Computed values

We ran PET-OMat-S (machine-learned potential) on HfSc2Cu [P4/mmm] and found that its arithmetic mean of the Voigt and Reuss shear moduli is 37.80 GPa, its E_Hill is 97.62 GPa, its elastic stiffness c11 is 125.8 GPa, its elastic stiffness c12 is 54.25 GPa, its elastic stiffness c13 is 59.09 GPa and its elastic stiffness c33 is 106.1 GPa.